Relaxed structures from a DFT study of Au on Ge's site at the 30° Shockley partial in Ge (Fd-3m)

They can include metastable forms and reference structures, such as a clean host or a free molecule. Learned potentials proposed many of the starting structures, and made any amorphous part.

The defect in the dipole's cell (AuGe575, charge +1), relaxed in r2SCAN:
576
Lattice="21.4749 -19.7064 0.976 20.3655 19.7064 -0.8394 0 0 16.0607" pbc="T T T"
Ge 12.513 9.418 -0.331
Ge 28.769 10.252 -0.284
Ge 17.223 6.143 -0.161
Ge 26.49 6.966 -0.181
Ge 19.524 9.415 -0.152
Ge 26.467 9.415 -0.198
Ge 14.849 10.236 -0.22
Ge 14.875 12.71 -0.201
Ge 17.278 3.683 -0.088
Ge 24.243 3.683 -0.065
Ge 24.186 6.139 -0.13
Ge 19.544 6.956 -0.131
Ge 21.843 10.232 -0.148
Ge 21.851 12.692 -0.123
Ge 17.215 13.517 -0.137
Ge 24.166 13.513 -0.15
Ge 17.276 15.981 -0.062
Ge 24.204 15.97 -0.086
Ge 21.941 2.859 -0.042
Ge 19.615 16.808 -0.038
Ge 19.753 -0.416 0.094
Ge 15.202 0.403 0.078
Ge 22.056 0.403 0.078
Ge 19.893 -2.873 0.201
Ge 12.936 -0.43 0.155
Ge 12.971 -2.903 0.287
Ge 26.888 -2.873 0.291
Ge 29.325 -6.958 0.442
Ge 10.746 -6.303 0.457
Ge 31.661 -6.113 0.549
Ge 10.74 -3.895 0.455
Ge 31.664 -3.621 0.502
Ge 8.408 -7.021 0.578
Ge 6.14 -2.895 0.694
Ge 34.028 -2.839 0.867
Ge 6.205 -0.409 0.869
Ge 3.95 0.43 0.962
Ge 41.266 -0.423 1.077
Ge 38.968 0.418 1.125
Ge 4.231 2.887 1.196
Ge 34.224 -0.379 1.303
Ge 6.6 3.687 1.279
Ge 6.646 6.154 1.37
Ge 34.55 3.763 1.481
Ge 34.579 6.204 1.533
Ge 8.995 6.936 1.584
Ge 11.345 10.26 1.649
Ge 32.243 3.004 1.715
Ge 29.944 7.023 1.683
Ge 29.937 9.462 1.697
Ge 9.6 -0.654 1.791
Ge 11.434 2.809 1.754
Ge 13.754 3.667 1.837
Ge 13.711 6.134 1.751
Ge 27.655 6.165 1.821
Ge 16.038 6.956 1.829
Ge 16.027 9.423 1.802
Ge 25.309 10.229 1.819
Ge 25.31 12.679 1.839
Ge 18.457 2.861 1.945
Ge 27.693 3.711 1.89
Ge 20.711 6.135 1.887
Ge 23.023 6.953 1.878
Ge 22.999 9.409 1.858
Ge 18.356 10.235 1.85
Ge 18.373 12.699 1.875
Ge 20.698 13.517 1.892
Ge 23.074 16.807 1.944
Ge 25.405 2.867 1.951
Ge 20.77 3.677 1.954
Ge 20.752 15.977 1.962
Ge 16.291 -0.42 2.139
Ge 23.234 -0.42 2.094
Ge 30.065 -0.398 2.09
Ge 11.749 0.381 2.135
Ge 18.593 0.405 2.102
Ge 25.523 0.411 2.073
Ge 18.752 -16.82 2.176
Ge 21.078 -15.99 2.157
Ge 21.133 -13.53 2.241
Ge 21.069 -3.692 2.22
Ge 16.425 -2.878 2.23
Ge 23.381 -2.874 2.231
Ge 16.521 -12.691 2.298
Ge 23.46 -12.711 2.261
Ge 16.524 -10.239 2.33
Ge 23.477 -10.249 2.299
Ge 18.835 -9.422 2.292
Ge 18.812 -6.966 2.283
Ge 25.796 -6.972 2.334
Ge 14.174 -6.168 2.347
Ge 21.125 -6.149 2.276
Ge 14.13 -3.711 2.293
Ge 28.083 -3.686 2.343
Ge 25.807 -9.437 2.35
Ge 28.124 -6.152 2.42
Ge 9.581 -3.011 2.431
Ge 30.403 -2.829 2.431
Ge 32.219 0.645 2.36
Ge 30.491 -10.284 2.518
Ge 11.894 -9.463 2.453
Ge 11.881 -7.021 2.476
Ge 32.843 -6.96 2.586
Ge 7.251 -6.216 2.605
Ge 7.275 -3.777 2.647
Ge 35.189 -6.167 2.774
Ge 7.577 0.375 2.795
Ge 35.239 -3.698 2.854
Ge 37.606 -2.898 2.931
Ge 2.826 -0.425 2.954
Ge 0.539 0.419 3.005
Ge 37.884 -0.437 3.139
Ge 35.626 0.403 3.218
Ge 7.798 2.823 3.268
Ge 35.695 2.887 3.431
Ge 10.174 6.078 3.627
Ge 33.426 7.012 3.561
Ge 10.17 3.581 3.687
Ge 31.095 3.888 3.696
Ge 31.088 6.296 3.692
Ge 12.508 6.934 3.731
Ge 12.513 9.419 3.686
Ge 28.781 10.248 3.733
Ge 26.496 6.974 3.836
Ge 26.472 9.424 3.818
Ge 14.85 10.235 3.798
Ge 14.875 12.707 3.819
Ge 14.95 2.853 3.889
Ge 28.865 2.895 3.886
Ge 17.271 3.677 3.931
Ge 17.216 6.139 3.856
Ge 24.193 6.141 3.887
Ge 19.539 6.954 3.885
Ge 19.522 9.414 3.862
Ge 21.842 10.234 3.867
Ge 21.856 12.695 3.889
Ge 17.213 13.515 3.886
Ge 24.175 13.516 3.863
Ge 24.223 15.975 3.924
Ge 21.946 2.861 3.976
Ge 24.246 3.685 3.954
Ge 17.272 15.977 3.963
Ge 19.608 16.806 3.984
Ge 19.791 -0.415 4.107
Ge 26.639 -0.414 4.12
Ge 15.079 0.399 4.129
Ge 22.086 0.407 4.097
Ge 28.903 0.424 4.068
Ge 22.215 -16.817 4.158
Ge 17.63 -15.979 4.21
Ge 24.556 -15.988 4.186
Ge 17.597 -3.695 4.239
Ge 19.9 -2.871 4.217
Ge 12.769 -0.455 4.233
Ge 17.669 -13.522 4.286
Ge 24.617 -13.526 4.272
Ge 19.985 -12.702 4.259
Ge 26.957 -12.716 4.342
Ge 19.993 -10.243 4.296
Ge 15.367 -9.423 4.348
Ge 22.313 -9.427 4.303
Ge 15.346 -6.972 4.342
Ge 22.294 -6.968 4.293
Ge 17.652 -6.15 4.292
Ge 24.615 -6.155 4.325
Ge 24.562 -3.697 4.263
Ge 12.973 -2.904 4.309
Ge 26.876 -2.864 4.31
Ge 13.067 -10.262 4.429
Ge 26.984 -10.246 4.372
Ge 29.324 -9.435 4.496
Ge 29.334 -6.951 4.452
Ge 10.7 -6.174 4.481
Ge 10.684 -3.71 4.488
Ge 31.687 -3.604 4.496
Ge 8.403 -7.013 4.596
Ge 31.673 -6.099 4.552
Ge 6.183 -2.925 4.699
Ge 6.397 -0.458 4.813
Ge 34.08 -2.858 4.86
Ge 4.093 0.409 4.924
Ge 32.314 0.641 4.933
Ge 41.241 -0.427 5.141
Ge 34.459 -0.421 5.207
Ge 38.963 0.418 5.199
Ge 4.251 2.877 5.198
Ge 6.613 3.678 5.273
Ge 6.654 6.148 5.373
Ge 34.588 3.78 5.461
Ge 34.594 6.217 5.54
Ge 32.294 2.997 5.597
Ge 9 6.937 5.593
Ge 29.947 7.031 5.734
Ge 29.939 9.465 5.732
Ge 11.344 10.269 5.663
Ge 11.402 2.791 5.784
Ge 13.698 6.123 5.771
Ge 27.659 6.162 5.836
Ge 16.03 6.947 5.847
Ge 16.025 9.414 5.818
Ge 25.307 10.227 5.836
Ge 13.735 3.65 5.857
Ge 27.704 3.708 5.89
Ge 20.713 6.138 5.902
Ge 23.024 6.955 5.892
Ge 22.998 9.41 5.872
Ge 18.356 10.228 5.866
Ge 18.379 12.69 5.889
Ge 25.304 12.677 5.861
Ge 20.704 13.515 5.905
Ge 30.284 -0.355 5.979
Ge 18.462 2.863 5.96
Ge 25.414 2.867 5.968
Ge 20.772 3.681 5.969
Ge 20.762 15.974 5.972
Ge 23.086 16.808 5.952
Ge 16.328 -0.42 6.11
Ge 23.235 -0.417 6.137
Ge 18.619 0.409 6.093
Ge 25.528 0.412 6.127
Ge 18.758 -16.814 6.199
Ge 21.08 -15.981 6.182
Ge 21.071 -3.689 6.239
Ge 16.429 -2.877 6.238
Ge 21.135 -13.522 6.261
Ge 16.533 -12.681 6.308
Ge 23.46 -12.7 6.28
Ge 16.529 -10.231 6.345
Ge 23.483 -10.238 6.314
Ge 18.84 -9.417 6.309
Ge 18.814 -6.962 6.303
Ge 25.809 -6.958 6.347
Ge 21.127 -6.146 6.294
Ge 14.137 -3.713 6.314
Ge 28.111 -3.66 6.35
Ge 23.383 -2.872 6.251
Ge 11.575 0.355 6.258
Ge 11.896 -9.462 6.441
Ge 25.813 -9.424 6.367
Ge 11.887 -7.025 6.44
Ge 14.18 -6.167 6.354
Ge 28.142 -6.132 6.428
Ge 30.444 -2.798 6.422
Ge 30.493 -10.283 6.531
Ge 32.838 -6.95 6.602
Ge 7.244 -6.22 6.63
Ge 9.548 -3.001 6.578
Ge 7.251 -3.783 6.697
Ge 35.186 -6.168 6.795
Ge 35.237 -3.7 6.877
Ge 2.903 -0.425 6.92
Ge 7.389 0.413 6.918
Ge 37.595 -2.89 6.953
Ge 0.62 0.419 6.984
Ge 37.787 -0.419 7.188
Ge 9.527 -0.648 7.252
Ge 35.505 0.453 7.273
Ge 7.762 2.846 7.302
Ge 35.668 2.922 7.451
Ge 10.164 6.083 7.646
Ge 33.436 7.015 7.573
Ge 10.151 3.589 7.708
Ge 31.156 3.729 7.674
Ge 31.136 6.183 7.687
Ge 12.502 6.937 7.747
Ge 12.511 9.422 7.699
Ge 28.769 10.255 7.748
Ge 26.493 6.965 7.848
Ge 26.469 9.415 7.832
Ge 14.851 10.23 7.813
Ge 14.88 12.701 7.83
Ge 14.963 2.853 7.902
Ge 28.879 2.897 7.888
Ge 17.277 3.685 7.944
Ge 17.222 6.145 7.872
Ge 24.189 6.139 7.903
Ge 19.543 6.958 7.901
Ge 19.523 9.417 7.88
Ge 21.842 10.234 7.884
Ge 21.85 12.693 7.909
Ge 17.219 13.512 7.896
Ge 24.165 13.514 7.882
Ge 24.203 15.971 7.946
Ge 29.116 0.453 8.02
Ge 21.945 2.86 7.991
Ge 24.247 3.684 7.966
Ge 17.285 15.973 7.968
Ge 19.623 16.807 7.994
Ge 19.763 -0.413 8.136
Ge 26.801 -0.403 8.103
Ge 15.198 0.404 8.111
Ge 22.067 0.406 8.127
Ge 22.234 -16.816 8.167
Ge 17.622 -15.979 8.229
Ge 24.571 -15.988 8.192
Ge 19.896 -2.869 8.234
Ge 12.933 -0.43 8.187
Ge 17.667 -13.519 8.302
Ge 24.626 -13.526 8.281
Ge 19.984 -12.699 8.278
Ge 19.998 -10.24 8.312
Ge 22.318 -9.421 8.319
Ge 22.305 -6.961 8.307
Ge 17.644 -6.146 8.309
Ge 24.628 -6.144 8.339
Ge 17.592 -3.69 8.256
Ge 24.583 -3.683 8.275
Ge 12.97 -2.902 8.318
Ge 26.908 -2.859 8.323
Ge 26.965 -12.722 8.352
Ge 13.054 -10.244 8.443
Ge 26.988 -10.249 8.384
Ge 15.364 -9.425 8.363
Ge 15.338 -6.973 8.359
Ge 29.325 -9.433 8.509
Ge 29.333 -6.948 8.466
Ge 10.746 -6.302 8.487
Ge 10.74 -3.895 8.487
Ge 31.675 -3.588 8.514
Ge 8.408 -7.019 8.61
Ge 31.666 -6.087 8.569
Ge 6.139 -2.894 8.725
Ge 34.06 -2.85 8.875
Ge 6.201 -0.408 8.9
Ge 3.945 0.429 8.995
Ge 41.311 -0.428 9.118
Ge 39.032 0.417 9.164
Ge 4.231 2.887 9.227
Ge 34.36 -0.405 9.264
Ge 6.6 3.687 9.309
Ge 6.646 6.155 9.399
Ge 34.577 3.779 9.503
Ge 34.598 6.216 9.559
Ge 8.995 6.938 9.613
Ge 32.275 3.02 9.707
Ge 29.958 7.013 9.701
Ge 29.943 9.454 9.725
Ge 11.343 10.27 9.678
Ge 9.596 -0.654 9.821
Ge 11.432 2.81 9.784
Ge 13.709 6.136 9.781
Ge 27.668 6.157 9.842
Ge 16.026 9.423 9.836
Ge 25.311 10.228 9.849
Ge 13.752 3.669 9.867
Ge 27.714 3.704 9.902
Ge 20.711 6.137 9.919
Ge 16.037 6.957 9.862
Ge 23.024 6.955 9.909
Ge 23 9.41 9.888
Ge 18.355 10.236 9.883
Ge 18.372 12.698 9.91
Ge 25.31 12.678 9.87
Ge 20.698 13.517 9.925
Ge 18.459 2.863 9.976
Ge 25.426 2.867 9.974
Ge 20.771 3.68 9.984
Ge 20.752 15.976 9.997
Ge 23.074 16.807 9.978
Ge 23.296 -0.41 10.127
Ge 30.213 -0.354 10.118
Ge 18.59 0.407 10.133
Ge 25.613 0.414 10.107
Ge 18.765 -16.817 10.209
Ge 21.087 -15.985 10.192
Ge 21.081 -3.683 10.249
Ge 16.289 -0.42 10.17
Ge 11.745 0.382 10.165
Ge 21.14 -13.526 10.273
Ge 16.535 -12.678 10.328
Ge 23.466 -12.706 10.292
Ge 23.484 -10.243 10.329
Ge 18.843 -9.413 10.322
Ge 18.821 -6.958 10.312
Ge 21.134 -6.14 10.305
Ge 14.13 -3.71 10.323
Ge 16.424 -2.877 10.26
Ge 23.396 -2.866 10.26
Ge 32.416 0.669 10.281
Ge 16.533 -10.229 10.358
Ge 25.814 -9.428 10.38
Ge 25.808 -6.962 10.363
Ge 14.174 -6.166 10.377
Ge 28.137 -6.139 10.446
Ge 28.116 -3.669 10.37
Ge 30.491 -10.28 10.547
Ge 11.896 -9.462 10.482
Ge 11.882 -7.021 10.507
Ge 9.58 -3.011 10.46
Ge 30.441 -2.804 10.466
Ge 32.836 -6.947 10.616
Ge 7.252 -6.216 10.637
Ge 7.274 -3.777 10.679
Ge 35.189 -6.175 10.803
Ge 7.575 0.376 10.826
Ge 35.244 -3.708 10.872
Ge 37.614 -2.902 10.958
Ge 2.832 -0.426 10.997
Ge 0.547 0.416 11.054
Ge 37.935 -0.448 11.167
Ge 35.678 0.38 11.22
Ge 7.798 2.824 11.299
Ge 35.685 2.867 11.457
Ge 33.43 7.007 11.587
Ge 10.169 3.581 11.717
Ge 31.103 3.87 11.709
Ge 10.173 6.079 11.657
Ge 31.099 6.289 11.717
Ge 12.511 9.422 11.714
Ge 12.507 6.936 11.76
Ge 26.475 9.419 11.845
Ge 14.847 10.238 11.832
Ge 28.785 10.239 11.76
Ge 14.948 2.853 11.918
Ge 28.868 2.903 11.911
Ge 17.215 6.139 11.887
Ge 24.198 6.139 11.913
Ge 19.538 6.954 11.916
Ge 26.504 6.968 11.859
Ge 19.522 9.415 11.893
Ge 21.842 10.234 11.898
Ge 14.869 12.713 11.854
Ge 21.857 12.694 11.921
Ge 17.209 13.516 11.92
Ge 24.175 13.514 11.894
Ge 21.953 2.862 12.002
Ge 17.271 3.678 11.96
Ge 24.257 3.683 11.977
Ge 17.264 15.978 11.999
Ge 24.224 15.974 11.956
Ge 19.602 16.805 12.019
Ge 19.8 -0.413 12.129
Ge 22.101 0.407 12.112
Ge 22.218 -16.818 12.192
Ge 17.621 -15.986 12.24
Ge 24.558 -15.988 12.219
Ge 19.902 -2.87 12.244
Ge 26.754 -0.403 12.169
Ge 15.075 0.399 12.157
Ge 29.066 0.45 12.158
Ge 17.67 -13.526 12.316
Ge 24.618 -13.526 12.303
Ge 19.985 -12.703 12.29
Ge 19.995 -10.241 12.326
Ge 22.317 -9.423 12.333
Ge 22.301 -6.961 12.322
Ge 17.653 -6.151 12.321
Ge 17.598 -3.694 12.268
Ge 24.579 -3.683 12.29
Ge 12.972 -2.904 12.339
Ge 26.906 -2.86 12.342
Ge 12.766 -0.455 12.263
Ge 26.957 -12.717 12.373
Ge 26.984 -10.247 12.402
Ge 15.368 -9.425 12.377
Ge 15.347 -6.972 12.372
Ge 24.626 -6.147 12.355
Ge 13.068 -10.262 12.459
Ge 29.322 -9.438 12.527
Ge 29.329 -6.955 12.483
Ge 10.7 -6.175 12.511
Ge 10.683 -3.71 12.518
Ge 31.671 -3.607 12.548
Ge 8.404 -7.018 12.626
Ge 31.661 -6.101 12.592
Ge 6.183 -2.925 12.731
Ge 6.4 -0.458 12.848
Au 32.141 0.566 12.816
Ge 34.06 -2.887 12.869
Ge 4.097 0.407 12.962
Ge 34.373 -0.435 13.12
Ge 41.229 -0.429 13.188
Ge 38.941 0.413 13.248
Ge 4.253 2.877 13.231
Ge 6.614 3.677 13.305
Ge 6.655 6.148 13.405
Ge 34.523 3.721 13.485
Ge 34.568 6.186 13.572
Ge 9 6.935 13.624
Ge 32.208 2.953 13.656
Ge 11.344 10.263 13.696
Ge 11.402 2.792 13.814
Ge 13.698 6.123 13.8
Ge 29.951 7.012 13.763
Ge 16.024 9.416 13.849
Ge 29.94 9.454 13.762
Ge 13.735 3.65 13.886
Ge 27.706 3.707 13.921
Ge 20.714 6.137 13.93
Ge 27.656 6.161 13.868
Ge 16.03 6.948 13.877
Ge 23.027 6.953 13.918
Ge 22.999 9.408 13.901
Ge 18.355 10.229 13.897
Ge 25.31 10.224 13.864
Ge 18.377 12.692 13.921
Ge 25.305 12.674 13.89
Ge 20.703 13.514 13.937
Ge 18.463 2.863 13.987
Ge 25.415 2.869 13.998
Ge 20.774 3.68 13.995
Ge 20.759 15.975 14.004
Ge 23.084 16.807 13.983
Ge 16.327 -0.421 14.135
Ge 23.241 -0.419 14.149
Ge 18.618 0.407 14.113
Ge 25.539 0.412 14.134
Ge 18.749 -16.818 14.23
Ge 21.074 -15.985 14.213
Ge 30.344 -0.335 14.246
Ge 21.132 -13.525 14.292
Ge 16.515 -12.705 14.338
Ge 23.459 -12.704 14.311
Ge 23.48 -10.241 14.345
Ge 18.833 -9.428 14.339
Ge 18.809 -6.968 14.332
Ge 21.125 -6.151 14.323
Ge 14.136 -3.713 14.343
Ge 21.069 -3.692 14.266
Ge 16.429 -2.879 14.266
Ge 23.385 -2.875 14.276
Ge 11.576 0.355 14.288
Ge 16.517 -10.245 14.375
Ge 25.812 -9.43 14.397
Ge 25.805 -6.962 14.379
Ge 14.179 -6.17 14.384
Ge 28.111 -3.669 14.386
Ge 11.895 -9.467 14.471
Ge 11.885 -7.026 14.471
Ge 28.139 -6.144 14.463
Ge 30.445 -2.809 14.5
Ge 30.491 -10.284 14.562
Ge 32.831 -6.957 14.635
Ge 9.548 -3.001 14.608
Ge 7.245 -6.223 14.658
Ge 7.252 -3.785 14.727
Ge 35.172 -6.157 14.826
Ge 35.216 -3.677 14.919
Ge 7.394 0.413 14.949
Ge 37.575 -2.887 14.985
Ge 2.899 -0.425 14.955
Ge 0.612 0.417 15.022
Ge 37.677 -0.41 15.205
Ge 9.53 -0.648 15.283
Ge 35.33 0.448 15.29
Ge 7.764 2.846 15.334
Ge 35.631 2.909 15.483
Ge 33.422 7 15.606
Ge 10.153 3.589 15.739
Ge 31.13 3.716 15.732
Ge 10.165 6.083 15.677
Ge 31.119 6.183 15.737
Ge 12.504 6.934 15.778
Ge 14.963 2.853 15.93
Ge 28.848 2.901 15.943
Ge 28.989 0.445 16.101
Ge 22.231 -16.817 16.198
Ge 24.569 -15.99 16.222
Ge 26.706 -0.42 16.152
Ge 17.598 -15.993 16.256
Ge 17.654 -13.531 16.333
Ge 24.623 -13.528 16.311
Ge 19.974 -12.709 16.307
Ge 19.99 -10.248 16.342
Ge 22.312 -9.43 16.349
Ge 22.295 -6.969 16.338
Ge 17.641 -6.153 16.338
Ge 17.588 -3.694 16.284
Ge 24.565 -3.695 16.306
Ge 26.963 -12.726 16.382
Ge 26.984 -10.254 16.415
Ge 15.359 -9.434 16.394
Ge 15.333 -6.978 16.389
Ge 24.618 -6.155 16.37
Ge 13.048 -10.251 16.474
Ge 29.321 -9.442 16.541
